Calculated properties

With DFT-r2SCAN, we obtain for the magnesium zirconium carbide MgZr3C2 [P63/mmc, No. 194] a shear modulus μ of 44 GPa and an elastic modulus of 117 GPa.
With DFT-r2SCAN, we obtain for FeAs2S4 [Pnma, No. 62] a shear modulus μ of 18 GPa and an elastic modulus of 44 GPa.
Calculations on the cobalt germanide Co7Ge3 [C2/m, No. 12] with DFT-r2SCAN yield a shear modulus μ of 73 GPa and an elastic modulus of 194 GPa.
Calculations on La4Te7 [P-42m] with r2SCAN+rVV10 yield a shear modulus μ of 29 GPa and an elastic modulus of 73 GPa.
With r2SCAN+rVV10, we obtain for the copper mercury gallium sulfide CuHg2GaS4 [I-4, No. 82] a shear modulus μ of 23 GPa and an elastic modulus of 62 GPa.
With DFT-r2SCAN, we obtain for BaIn2Ge2 [P-3m1] a shear modulus μ of 27 GPa and an elastic modulus of 69 GPa.
With DFT-r2SCAN, we obtain for the V-Zn compound V4Zn5 [I4/mmm, No. 139] a shear modulus μ of 59 GPa and an elastic modulus of 150 GPa.
With DFT-r2SCAN, we obtain for YScAl2C2O2 [R-3m, No. 166] a shear modulus μ of 115 GPa and an elastic modulus of 283 GPa.
With DFT-r2SCAN, we obtain for B2 RhAl [Pm-3m] a shear modulus μ of 117 GPa and an elastic modulus of 298 GPa.
Calculations on NaInSi2O6 pyroxene with DFT-r2SCAN yield a shear modulus μ of 57 GPa and an elastic modulus of 145 GPa.
With DFT-r2SCAN, we obtain for the magnesium cobalt niobium oxide Mg2CoNb2O8 [C2/c, No. 15] a shear modulus μ of 67 GPa and an elastic modulus of 176 GPa.
With DFT-r2SCAN, we obtain for the calcium iridium silicide CaIr2Si2 [I4/mmm, No. 139] a shear modulus μ of 101 GPa and an elastic modulus of 247 GPa.